Calculated properties

According to r²SCAN0, tetragonal Ti2PdPtGe2 (space group No. 115) has a computed band gap of 1.90 eV.
At the r2SCAN level, FrNbN2 (space group Fd-3m) shows a formation energy of -0.97 eV per atom.
According to PET-OMat-S (machine-learned potential), rhombohedral Fe2Pd2Al (space group No. 166) (remark: without LO-TO splitting) has a highest zone-center phonon frequency of 295 cm⁻¹.
According to PET-OMAD-S (machine-learned potential), orthorhombic MgYGaO4 (space group No. 74) has a bulk modulus of 151 GPa.
According to r2SCAN, orthorhombic ZrVC (space group No. 65) has a formation energy of -0.61 eV per atom.
At the HSE06 level, monoclinic Mg2Cd4SeSTe4 (space group No. 8) shows a density of 4.892 g/cm³, a mean distance to the nearest neighbour of 2.698 Å, a lattice constant a of 23.30 Å, a lattice constant b of 4.468 Å, a lattice constant c of 7.742 Å and a β of the conventional cell of 109.4 °.
According to MACE-MPA-0 (machine-learned potential), monoclinic Ca2WO5 (space group No. 15) has a bulk modulus of 78 GPa.
According to HSE06, tetragonal AuCu2PSe4 (space group No. 121) (keeping the AgCu2PSe4 lattice) has a computed smallest direct gap of 0.810 eV.
At the r2SCAN level, Sr2BaPbTe4 (space group P2/m) (remark: doubtful) shows a mean electron effective mass of 0.29 electron masses.
At the PBEsol level, tetragonal Cd2SiTe4 (space group No. 121) (remark: doubtful) shows a hole mass (harmonic mean over directions) of 0.512 m_e.
According to r2SCAN, cubic NaTl2AlF6 (space group No. 225) has a formation energy of -2.99 eV per atom.
According to BEEF-vdW, trigonal GaAlWO6 (space group No. 163) has a computed smallest direct gap of 2.558 eV.
According to PET-OMAD-S (machine-learned potential), cubic Hf2MoPt (space group No. 225) has a bulk modulus of 178 GPa.
At the LDA level, monoclinic Na2CN2 (space group No. 12) (remark: doubtful: it includes the strain energy of another functional's geometry) shows a formation energy of -0.61 eV per atom.
According to LDA, KTlS2 (space group I4/mcm) has a formation energy of -0.76 eV per atom.
According to vdW-DF-cx, monoclinic Sr6SeSTe4 (space group No. 12) has a formation energy of -2.05 eV per atom.